Calculated properties

Compound  Symmetry  Method  Result
Sc2Zr3Sn4  P2_1/c  r²SCAN  electrons per atom (filled shells, Sc 3d) 1.8; band centre from the Fermi level (filled shells, Sc 3d) -1.45 eV; electrons per atom (filled shells, Zr 4d) 3.2; band centre from the Fermi level (filled shells, Zr 4d) -1.67 eV; electrons per atom (filled shells, Sn 5s) 1.4; band centre from the Fermi level (filled shells, Sn 5s) -7.73 eV
Rb2NaHgCl5  Cmc2_1  r2SCAN+rVV10  electrons per atom (filled shells, Rb 4p) 6.0; band centre from the valence band top (filled shells, Rb 4p) -8.39 eV; electrons per atom (filled shells, Hg 5d) 10; band centre from the valence band top (filled shells, Hg 5d) -4.94 eV; electrons per atom (filled shells, Cl 3p) 5.7; band centre from the valence band top (filled shells, Cl 3p) -1.03 eV